DFT results

Within r²SCAN, Li2ZnSeS [R3m] is found to have a mass per unit volume of 3.33 g/cm^3 and a cohesive energy of the solid of 3.25 eV/atom. Within Boltzmann equation in the hybrid HSE06, with Pt's mass set to 72.6, the copper platinum fluoride CuPtF6 [P-1] (temperature: 300, mass of: Pt, mass: 72.6) (remark: without scattering by spins) is found to have a HSE06 phonon thermal conductivity in the b direction at 300 K from Boltzmann transport theory with one element's mass artificially altered of 2.97 W/mK and a κph parallel to c at 300 K from the Peierls–Boltzmann equation at the HSE06 level, with one element assigned a different mass of 3.93 W/mK. As2Nb2Te2Ti [P-3m1] was studied in r2SCAN+rVV10 (remark: the magnetic order is undecided), where its site magnetic moment (max.) equals 0.41 μ_B, its net magnetization equals 0.06 T, its Fermi-level spin polarization magnitude equals 11 % and its energy by which FM order is favored over the best competing order equals 1 meV per magnetic atom. Within r2SCANh, the lanthanum titanium oxide La4Ti3O12 [P31c] is found to have an ε(0) of 53.9. Tl2CoMnO6 [P21/c] was studied in r2SCAN+U, where its site magnetic moment (max.) equals 2.78 μ_B, its net magnetization equals 0.63 T and its energy by which FM order is favored over the best competing order equals 10 meV per magnetic atom. Within phonons at Γ and the response to a field (r2SCAN), YAgSe2 [P3m1] (temperature: 900, bands: hse06, carriers: holes, doping: 19) is found to have an ε_static as supplied to AMSET of 14.0 and an effective polar phonon energy of 27 meV. Within a model fitted to full electron-phonon transport (PBEsol, on bands fitted to HSE06's, with spin-orbit coupling), GePtTe [P2_13] (carriers: holes) (remark: not converged) is found to have a maximum p-type power factor (direction-averaged, from a model fitted to full matrix elements) of 87 μW/(cm K²). Within HSE, N2O14S3Si [P321] is found to have a computed energy gap of 2.87 eV.